Calculations on IrCr2SbO8 [Cmmm] (-0.75% uniaxial strain along [001]) with r²SCAN (remark: doubtful) yield a maximum distance from Cr to its first-shell neighbors of 1.970 angstrom and a mean transverse normal strain of 0.231 %. Calculations on Sr₃MoO₆ [C2/m, #12] (pressure: 20 GPa) with mBEEF yield a calculated bandgap of 2.85 eV. With r²SCAN+rVV10, we obtain for Co₂AlSi₂ [P3̄m1, #164] a density of states within about 0.2 eV of the Fermi energy of 0.282 states/eV per atom. Calculations on V₃IrGaTe₈ [R3m, #160] with r²SCAN (remark: doubtful: it includes the strain energy of another functional's geometry) yield a ΔHf of -0.36 eV atom⁻¹. Calculations on Pb₃Sn₂BeTe₆ [C2/m, #12] with PBEsol yield an average volume per atom of 30.1 Å³ per atom. With MGGAC, we obtain for Ta₂Cr₂AlC₃ [P6₃/mmc, #194] (biaxially strained by +0.5% in the (0001) plane) a magnetization M of 0.39 μB per atom. With r²SCAN, we obtain for Sr2MgSe3 [Immm] a calculated direct band gap of 2.799 eV. Calculations on PbBeZn₂S₄ [P3m1, #156] with PET-OMat-S+D3(BJ) (machine-learned potential) yield a ΔHf of -0.72 eV atom⁻¹.